First-principles data

With HISS, we obtain for the point defect As_O in m-HfO2 (O sublattice position coordinated by 3 Hf atoms, mean separation 2.08 Å, total spin magnetization 1 μB (charge state +2), 0 μB (charge state +1), metastable state of the +1 defect) (remark: it has rearranged away from the named sites; one charge is never the lowest (negative U); such values missed their lab check) an E_em for electron capture at q = +2 (vertical, if radiative) of 2.30 eV and a vertical photoionisation energy for electron release from charge state +1 of 4.27 eV.